Calculated properties

formula & space group & system & theory & result & expt. \\
\hline
hexagonal SnSSe & No. 186 & +3% biaxial strain in the (0001) plane, other dimensions held & HSE06 & calculated minimum direct energy gap 1.570 eV & - \\
CaPtO3 & Cmcm & +0.75% shear strain between [100] and [010] & HSE12 & calculated minimum direct energy gap 3.675 eV & - \\
trigonal W$_2$SSe$_2$Te & No. 156 & -0.8% biaxial strain in the (0001) plane & HSEsol & calculated minimum direct energy gap 1.436 eV & - \\
chalcopyrite CdSnP$_2$ & - & +3.6% shear strain between [110] and [001] & HSE06 & calculated minimum direct energy gap 1.109 eV; directional harmonic mean hole mass ⟨1/m$_h$*⟩⁻¹ 0.187 mₑ; energy difference ΔE with respect to the unstrained lattice 4.574 meV atom⁻¹; shear stress 1.598 GPa & unstrained CdSnP2 (chalcopyrite, I-42d): band gap 1.17 eV (direct, lowest interband transition A) \\
rhombohedral Cd$_5$Hg$_2$Te$_7$ & No. 160 & +3% biaxial strain in the (0001) plane & HSE06 & calculated minimum direct energy gap 0.601 eV & - \\
monoclinic RuFeP$_4$ & No. 10 & +2% biaxial strain in the (001) plane, other dimensions held & HSE06 & calculated minimum direct energy gap 1.587 eV; directional harmonic mean hole mass ⟨1/m$_h$*⟩⁻¹ 0.354 mₑ; energy difference ΔE with respect to the unstrained lattice 16.54 meV atom⁻¹; average in-plane stress (tensile positive) 9.743 GPa & - \\
tetragonal FrRb$_2$VTe$_4$ & No. 121 & on the lattice of FrRb2TaTe4 & HSE06 & calculated minimum direct energy gap 1.582 eV; directional harmonic mean hole mass ⟨1/m$_h$*⟩⁻¹ 0.941 mₑ & - \\
triclinic LiMnPO$_5$ & No. 2 & - & evGW@r²SCAN & calculated minimum direct energy gap 3.828 eV & - \\
monoclinic AuGaSe$_2$ & No. 12 & on the lattice of AuAlSe2 & HSE06 & calculated minimum direct energy gap 1.276 eV & - \\
monoclinic BaSeP$_2$O$_8$ & No. 12 & -4.5% biaxial strain in the (001) plane, other dimensions held & DD-r²SCANH & calculated minimum direct energy gap 5.374 eV & - \\
hexagonal NaBr & No. 194 & at 3 GPa & PBEsol & calculated minimum direct energy gap 4.131 eV & NaBr (Fm-3m) at ambient pressure: band gap 7.4 eV \\
tetragonal Sr$_4$PBiS & No. 107 & at 1 GPa & v2-sregTM & calculated minimum direct energy gap 0.803 eV & - \\
Si2PN3 & P21 & - & GW (G₀W₀@HSE06) & calculated minimum direct energy gap 3.760 eV; median optical transition energy 7.943 eV & - \\
WTeO6 & P6/mmm & -1.2% biaxial strain in the (11-20) plane & PBE0@PBE & calculated minimum direct energy gap 2.871 eV & - \\
tetragonal Cs$_2$KHfOF$_5$ & No. 107 & - & HSE06 & calculated minimum direct energy gap 6.317 eV; Hill-averaged shear modulus G$_H$ 16.85 GPa; isotropic Young's modulus in the Voigt–Reuss–Hill (VRH) scheme 43.10 GPa; elastic constant C$_{11}$ 52.52 GPa; elastic constant C$_{12}$ 28.38 GPa; elastic constant C$_{13}$ 18.32 GPa & - \\
orthorhombic CaMgTi$_4$O$_{10}$ & No. 38 & - & HSE06 & calculated minimum direct energy gap 4.699 eV; directional harmonic mean hole mass ⟨1/m$_h$*⟩⁻¹ 2.107 mₑ & - \\